{"formula": "trigonal Sn3Se2Te", "sg": "P-3m1, no. 164", "case": "(11-20)-oriented surface, slab thickness = 8.7 Å", "xc": "revTPSS", "ionisation energy [eV]": 4.6}
{"formula": "monoclinic ZnTiAs2S8", "sg": "C2, no. 5", "case": "2D sheet, 1L", "xc": "HSE06", "ionisation energy [eV]": 6.6}
{"formula": "Ba2MnO3", "sg": "C2/c", "case": "(001) surface, 6.3 Å film", "xc": "PBE", "remark": "not the ground state", "ionisation energy [eV]": 2.1}
{"formula": "cubic lithium zinc nitride", "sg": "F-43m, no. 216", "case": "(110)-oriented surface, slab thickness = 5.2 Å", "xc": "PBE+D3(BJ)", "ionisation energy [eV]": 4.0}
{"formula": "zinc blende cadmium(II) sulfide", "sg": "F-43m, no. 216", "case": "(110)-oriented surface, slab thickness = 10.3 Å", "xc": "PBEsol", "ionisation energy [eV]": 5.9, "measured": "CdS (phase not stated): ionisation energy 6.7 eV (single crystal, (110) face, 1x1 surface)"}
{"formula": "InGa2As2Sb", "sg": "P3m1", "case": "(11-20) surface, 4.3 Å film", "xc": "HSE06+D3(BJ)", "ionisation energy [eV]": 5.5}
{"formula": "orthorhombic tin(II) fluoride", "case": "(001)-oriented surface, slab thickness = 16.5 Å", "xc": "HSE06@PBE", "remark": "doubtful: the cells may differ in a second way, such as a distortion that only some of them made, so their differences needn't come from the stated change", "ionisation energy [eV]": 6.3}
{"formula": "PbS", "case": "(001) film, about 15 Å thick, with Cd for the outermost Pb", "xc": "HSE06", "ionisation energy [eV]": 5.0}